Computed values

1. LiPt2Cu2 (space group R-3m): r2SCAN magnetic moment 0.00 μB per atom
2. ScTiIr5P2 (space group P4/mmm): r2SCAN flat-surface solar absorptance 44 %, localised surface plasmon Q factor (−ε1/ε2) for 450 nm light 0.00, reflectivity at 450 nm 60 %, reflectance difference between polarizations at 450 nm 1 points
3. cadmium dihydroxide (Cd(OH)2) (space group Fdd2): r²SCAN+D4 mass density 4.21 g cm⁻³, E_hull (compound itself excluded from the hull) 61 meV atom⁻¹; vs experiment: Cd(OH)2 (P-3m1): density = 4.79 g/cm³ (given as specific gravity)
4. HBO2 (space group P1): HSE06 calculated minimum direct band gap 8.72 eV